Simulation summary

crystal, system, method, result
AlN in the wurtzite structure, "film orientation (0001), biaxial strain ε = +1%", r2SCAN+rVV10, "volume per cation site 21.04 Å^3; c/a ratio 1.577; mean u parameter 0.3844; average in-plane normal stress, (σ1 + σ2)/2, tension positive 4.7 GPa"
ZrO2 (polar orthorhombic Pca2₁) doped with Y on 6.25% of the cation sublattice and charge-balanced by vacancies on 1.56% of O sites, "(111)-oriented film at +1% epitaxial strain, biaxial, one Zr30Y2O63 special quasirandom structure, uniform switching through the Pbcm phase, oxygen ions passing through the cation planes", r2SCAN+rVV10, volume per cation site (TS) 34.08 Å^3; computed band gap (at the transition state) 3.73 eV